{"formula": "Ca₃SeS₂", "sg": "No. 164", "case": "(10-10) facet, Ca (out of CaS) termination above S (out of CaS) and CaSe, from the bulk band edges", "xc": "r²SCAN", "CBM depth below vacuum [eV]": 0.5}
{"formula": "post-perovskite Fe2O3", "sg": "Cmcm", "case": "(011) surface, ending in O over O and O, from the bulk band edges", "xc": "r2SCAN+U", "CBM depth below vacuum [eV]": 5.4, "expt.": "Fe2O3 (α, R-3c): electron affinity 4.5 eV"}
{"formula": "B-type aluminium metaphosphate", "case": "(010) facet, O termination above PO₃, from the bulk band edges", "xc": "r²SCAN", "CBM depth below vacuum [eV]": 2.9}
{"formula": "BiTiSbO6", "sg": "P-31c", "case": "(10-12) surface, ending in 2 O over 2 O and TiSb, from the bulk band edges", "xc": "HSE06", "CBM depth below vacuum [eV]": 4.2}